DFT results

We ran r2SCAN+SOC on ordered ZnSn$_{0.5}$Si$_{0.5}$As$_2$ in I$\bar{4}$2m, tetragonal (remark: doubtful) and found that its electron band mass is 0.15 m_0.
When half-Heusler LuPtBi in F-43m is calculated with DFT-PBEsol (remark: without LO-TO splitting), the top zone-centre optical mode is 130 cm⁻¹.
When inverse Heusler Mn$_2$RuSn in F$\bar{4}$3m, cubic (-1% (111) biaxial strain) is calculated with DFT-r2SCAN (remark: without LO-TO splitting), the top zone-centre optical mode is 248 cm⁻¹.
When Ta$_2$Mo intermetallic in P$\bar{3}$m1, trigonal is calculated with DFT-PBEsol (remark: without LO-TO splitting), the top zone-centre optical mode is 216 cm⁻¹.
When Zr2S in P63/mmc (-0.75% uniaxial strain along [0001]) is calculated with DFT-PBEsol, the electronic density of states near the Fermi level (within about 0.2 eV) is 0.409 states/eV per atom, the strain energy per atom is 0.695 meV per atom and the σ$_{uniaxial}$ (tensile > 0) is -1.641 GPa.
We ran r2SCANh on scandium yttrium aluminum nitride (Sc$_2$YAlN$_4$) in P3m1, trigonal and found that its calculated E$_g$^dir is 2.849 eV.
When PbSiS4 in I-4 is calculated with DFT-PBEsol, the Debye temperature from elastic wave velocities is 172.9 K.
We ran DFT (LDA) on yttrium tantalum arsenide (YTaAs) in I4/mmm, tetragonal (+0.75% (001) biaxial strain) and found that its electronic density of states near the Fermi level (within about 0.2 eV) is 0.658 states/eV per atom.
When tantalum tungsten silicide (Ta$_2$WSi$_6$) in C222, orthorhombic is calculated with optB88-vdW, the atomic volume is 14.5 A^3/atom.
When La$_4$AuAl intermetallic in P4/mmm, tetragonal is calculated with BEEF-vdW, the atomic volume is 30.6 A^3/atom.
When ordered Mg$_{0.5}$Hg$_{0.25}$Zn$_{0.25}$Te in R3m, rhombohedral is calculated with DFT-HSE06, the calculated E$_{gap}$ is 1.36 eV.
When magnesium scandium carbide (Mg$_2$Sc$_6$C) in Fm$\bar{3}$m, cubic is calculated with DFT-PBEsol (remark: without LO-TO splitting), the top zone-centre optical mode is 458 cm⁻¹.
When Al2NP in P3m1 (at 7.5 GPa) is calculated with DFT-r2SCAN, the volumetric strain is -5.356 %.
When AgCd$_2$GaSe$_2$S$_2$ in Fmm2, orthorhombic is calculated with HISS (remark: doubtful: it includes the strain energy of another functional's geometry), the enthalpy of mixing ΔH$_{mix}$ from the I$\bar{4}$2m end members AgCd$_2$GaS$_4$ and AgCd$_2$GaSe$_4$ is 6.499 meV per atom.
We ran DFT-r2SCAN on CaMg2CdO4 in Cmmm and found that its atomic volume is 11.7 A^3/atom.
When silver silicide (Ag$_3$Si) in C2/m, monoclinic is calculated with DFT-r2SCAN, the calculated E$_{gap}$ is 0.00 eV.